Computed values

[rev-vdW-DF2] dissociation of Ti(cyclo[CCHCHCHCHCH])(C₆H₆)* into Ti(C₆H₆)* and cyclo[CCHCHCHCHCH]* on N/Ti-terminated TiN(100): length of the breaking Ti-C bond in the transition state = 4.32 Å, magnitude of the imaginary frequency at the transition state in the rigid-slab approximation = 51 cm-1, net Bader charge of the adsorbate at the transition state = -0.08 e, ΔE_ZPE‡ for the forward reaction = -0.01 eV
[rev-vdW-DF2] surface reaction Ti(C₂H₄)F₃(a) → TiF₃(a) + C₂H₄(a) over Al-terminated TiAl(110) (γ phase): length of the breaking Ti-C bond in the transition state = 3.82 Å, magnitude of the imaginary frequency at the transition state in the rigid-slab approximation = 46 cm-1, net Bader charge of the adsorbate at the transition state = -2.77 e, ΔE_ZPE‡ for the forward reaction = -0.03 eV